Computed values

1. (101)-oriented MgAg₂SiTe₄ surface (I4̄2m): r2SCAN meta-GGA surface energy per unit area 0.3 J m⁻²
2. (111̄)-oriented Mo₂Hg₂O₇ surface (P1̄): r2SCAN meta-GGA surface energy per unit area 0.3 J m⁻²
3. Ti3Mo3B4 (Amm2), (122) surface: r2SCAN meta-GGA surface energy per unit area 3.1 J m⁻²
4. (202̄1)-oriented Zr₂GeTe surface (P6₃/mmc): r2SCAN meta-GGA surface energy per unit area 1.2 J m⁻²
5. (101̄4)-oriented Ga₃PSe₃ surface (R3m): r2SCAN+rVV10 surface energy per unit area 0.7 J m⁻²
6. (123̄2)-oriented GaIn₃O₆ surface (R3̄): r2SCAN+rVV10 surface energy per unit area 1.6 J m⁻²
7. (202̄1)-oriented Zn₆Au₄Sr surface (P6̄m2): r2SCAN meta-GGA surface energy per unit area 0.9 J m⁻²
8. (100)-oriented TiS₃ surface (P2₁/m): r2SCAN+D4 surface energy per unit area 0.3 J m⁻²
9. epsilon-InSe (P-6m2), (11-24) surface: r2SCAN+rVV10 surface energy per unit area 0.7 J m⁻²
10. (114)-oriented PbCd₃Ca₄ surface (I4/mmm): r2SCAN meta-GGA surface energy per unit area 0.7 J m⁻²
11. (213̄1)-oriented Co₄MnTh surface (P6̄m2): r2SCAN meta-GGA surface energy per unit area 1.9 J m⁻²
12. (112)-oriented RuUSi surface (Pnma): r2SCAN meta-GGA surface energy per unit area 1.7 J m⁻²